Calculated properties

formula, system, method, remark, result
Fe on Ga's site with added H near the interface of Si3N4 on the polar faces of GaN, "in the GaN, 3.2 Å away from interface 1 with Si3N4, gallium face (0001)", hybrid DFT (HSE06), one site in one model; its depth differs with its charge; not checked against measurements, "binding energy of H relative to a free H atom (positive if bound), charge state 0 before and after binding 2.45 eV; binding energy of H relative to a free H atom (positive if bound), charge state -1 before and after binding 1.03 eV; binding energy relative to an isolated H atom with the Fermi level at midgap of GaN (positive = bound) 2.45 eV; binding energy relative to an isolated H atom with the Fermi level at the conduction band minimum of GaN (positive = bound) 1.69 eV"
"missing O atom with H added, near the boundary of amorphous SiO2 on amorphous InGaZnO4", distance from interface 2 into the amorphous InGaZnO4: 3.1 Å, DFT (r2SCAN), one site in one model; not checked against measurements, "binding energy of H relative to a free H atom (positive if bound), charge state +1 before and after binding 3.11 eV; H binding energy with EF at the conduction band edge of a-InGaZnO4 (free-atom reference, positive = bound) 3.02 eV"
"C substituting for O, with H added, near the a-Al2O3/a-InGaZnO4 interface", distance from interface 2 into the amorphous InGaZnO4: 0.1 Å, hybrid DFT (HSE06), one site in one model; its depth differs with its charge; not checked against measurements, "binding energy of H relative to a free H atom (positive if bound), charge state 0 before and after binding 2.65 eV; binding energy of H relative to a free H atom (positive if bound), charge state -1 before and after binding 4.07 eV"